Computed values

crystal, symmetry, method, remark, result
ordered Cs0.5Rb0.5LiSe, "P4mm, tetragonal", AM05, without LO-TO splitting, highest optical phonon frequency at Γ 347 cm^-1
PdNi2Zn3, "P4/mmm, tetragonal", AM05, -, mean density of states in a window of roughly ±0.4 eV centred on E_F 0.375 states/eV per atom
Sc6InBi2S3, C2/m, hybrid DFT (HSE06), -, formation enthalpy -1.3 eV per atom
KMgAuSe2, "P2/c, monoclinic", PET-OMat-S+D3(BJ) (machine-learned potential), -, cell volume per atom 26 Å³/atom